DFT results

[DFT-r2SCAN] Mg on the Al site at the (112)[1-10] symmetric tilt grain boundary in θ-CuAl₂, most favorable segregation site, 1 solute per 0.83 nm²: shortest Mg-Cu distance from the solute = 2.63 Å, shortest Mg-Al distance from the solute = 2.76 Å, Voronoi cell volume of the Mg solute = 16.7 Å3